- ordered Al0.75In0.25Se (space group Pm-3m), +1.6% [110] uniaxial strain, lateral dimensions fixed: GGA-PBEsol mean density of states in a window of roughly ±0.2 eV centred on E_F 0.501 states/eV per atom, ΔE vs. the undeformed cell 1.525 meV/atom, uniaxial normal stress (compression negative) 1.377 GPa
- CaTiIr2Ge (space group I-4m2): HSE06 mean density of states in a window of roughly ±0.2 eV centred on E_F 0.436 states/eV per atom